Computed values

PBEsol gives La4Al5Br2 (Cmmm) (r2SCAN structure, axes c < a < b) a ballistic conductance per unit area across the (111) plane of 0.203 ×10¹⁵ S/m².

HSE06 predicts that TaSn2 (Fddd) (crystal structure from r²SCAN, cell edges a, b, c in order of increasing length) has a ballistic conductance per unit area across the (111) plane of 0.409 ×10¹⁵ S/m².

r2SCAN (VASP) predicts that AgCd (Pm-3m) (remark: not checked against measurements; the lattice has imaginary phonons at 295 K in one or more functionals) has a ballistic conductance per unit area across the (001) plane of 0.830 ×10¹⁵ S/m², a ballistic conductance per unit area across the (110) plane of 0.799 ×10¹⁵ S/m², a ballistic conductance per unit area across the (111) plane of 0.850 ×10¹⁵ S/m² and an average Sharvin conductance per unit area over all plane orientations of 0.826 ×10¹⁵ S/m².

HSE06 predicts that orthorhombic cupric selenide (crystal structure from r²SCAN, cell edges a, b, c in order of increasing length) has a ballistic conductance per unit area across the (001) plane of 0.127 ×10¹⁵ S/m², a ballistic conductance per unit area across the (100) plane of 0.400 ×10¹⁵ S/m², a ballistic conductance per unit area across the (010) plane of 0.365 ×10¹⁵ S/m², a ballistic conductance per unit area across the (110) plane of 0.384 ×10¹⁵ S/m², a ballistic conductance per unit area across the (101) plane of 0.392 ×10¹⁵ S/m² and a ballistic conductance per unit area across the (011) plane of 0.340 ×10¹⁵ S/m².

PBEsol gives Au3Cd (Pm-3m) (r²SCAN geometry) a ballistic conductance per unit area across the (001) plane of 0.819 ×10¹⁵ S/m², a ballistic conductance per unit area across the (110) plane of 0.861 ×10¹⁵ S/m² and a ballistic conductance per unit area across the (111) plane of 0.833 ×10¹⁵ S/m².

LAK gives Heusler Ni2NbGa (Fm-3m) (r²SCAN geometry) (remark: the lattice has imaginary phonons at 295 K in one or more functionals) a ballistic conductance per unit area across the (001) plane of 0.574 ×10¹⁵ S/m², a ballistic conductance per unit area across the (110) plane of 0.594 ×10¹⁵ S/m² and a ballistic conductance per unit area across the (111) plane of 0.618 ×10¹⁵ S/m².

HSE06 predicts that Sc2RuIn (P4/mmm) (r²SCAN geometry) has a ballistic conductance per unit area across the (001) plane of 0.452 ×10¹⁵ S/m², a ballistic conductance per unit area across the (100) plane of 0.282 ×10¹⁵ S/m², a ballistic conductance per unit area across the (110) plane of 0.322 ×10¹⁵ S/m², a ballistic conductance per unit area across the (101) plane of 0.355 ×10¹⁵ S/m² and a ballistic conductance per unit area across the (111) plane of 0.359 ×10¹⁵ S/m².

LAK predicts that CsCl-type AuZn (r²SCAN geometry) (remark: the lattice has imaginary phonons at 295 K in one or more functionals) has a ballistic conductance per unit area across the (001) plane of 0.909 ×10¹⁵ S/m², a ballistic conductance per unit area across the (110) plane of 0.891 ×10¹⁵ S/m² and a ballistic conductance per unit area across the (111) plane of 0.928 ×10¹⁵ S/m².